## Sr2Ca2Sb2S (I4/mmm), +6.75% shear strain between [001] and [110]
PET-OMAD-S (machine-learned potential) results
E(ε) − E(0): 8.699 meV atom⁻¹
τ_shear: 1.275 GPa

## HfZrMo4O16 (C2), at 20 GPa
SevenNet-0 (machine-learned potential) results
cell volume per atom: 11.5 A^3/atom

## O (P41212), at 2 GPa
rVV10 results
largest local magnetic moment (spin contribution): 0.647 μ_B

## InZr3C2 (P63/mmc)
r²SCAN results
heat of formation: -0.97 eV atom⁻¹